Compound  Space group  Functional  Result
O6VY3  R-3, No. 148  r²SCAN  mean atomic volume 14 Å³/atom
Ba4Nb3O10  I4/mmm  PBEsol+DMFT at 600 K, paramagnetic  m*/m_DFT from DMFT 1.28; linear specific-heat coefficient γ (DMFT, per f.u.) 16.3 mJ/(mol K²); largest DMFT instantaneous local moment m_inst along the spin quantisation axis 1.49 μ_B; DMFT long-time local moment along one axis in the paramagnetic state, maximum over sites 0.27 μ_B; band gap of the paramagnetic state from DMFT 0.0 eV